DFT results

Ba4Mg3Ag in P4/mmm
functional: DFT (PBEsol)
lowest q = 0 optical phonon frequency ν_opt (minus sign if imaginary): 35.04 cm^-1

Rb2K2CdP2 in R-3m
functional: DFT (PBEsol)
lowest q = 0 optical phonon frequency ν_opt (minus sign if imaginary): 44.29 cm^-1

Ag2CrGaF8 in Cmmm
functional: DFT (PBEsol)
lowest q = 0 optical phonon frequency ν_opt (minus sign if imaginary): 15.74 cm^-1

SrTeF6 in C2/m
functional: DFT (PBEsol)
lowest q = 0 optical phonon frequency ν_opt (minus sign if imaginary): 15.32 cm^-1

ZrW4Mo5 in P4/mmm
functional: EAM (force field)
lowest q = 0 optical phonon frequency ν_opt (minus sign if imaginary): 55.80 cm^-1

BaPt2As in I-42d
functional: DFT (PBEsol)
lowest q = 0 optical phonon frequency ν_opt (minus sign if imaginary): 12.43 cm^-1

Y6C2N in C2/m
functional: DFT (PBEsol)
lowest q = 0 optical phonon frequency ν_opt (minus sign if imaginary): 104.9 cm^-1

TlSbO4 in Cmmm
functional: SOGGA
lowest q = 0 optical phonon frequency ν_opt (minus sign if imaginary): 20.11 cm^-1

Cu2CdGeS3Se in Cm
functional: DFT (PBEsol)
lowest q = 0 optical phonon frequency ν_opt (minus sign if imaginary): 54.24 cm^-1

LaPdGa2Si in Imm2
functional: DFT (PBEsol)
lowest q = 0 optical phonon frequency ν_opt (minus sign if imaginary): 48.73 cm^-1

YCo2Ga2 in I4/mmm
functional: MACE-MPA-0 (machine-learned potential)
lowest q = 0 optical phonon frequency ν_opt (minus sign if imaginary): 88.96 cm^-1

Ti2Ni3Cu3 in R32
functional: MACE-MPA-0 (machine-learned potential)
lowest q = 0 optical phonon frequency ν_opt (minus sign if imaginary): 82.17 cm^-1